## Ti₇WCu₈ [#38]
HSE results
D(E) averaged from about 0.4 eV below to about 0.4 eV above EF: 0.433 states/eV per atom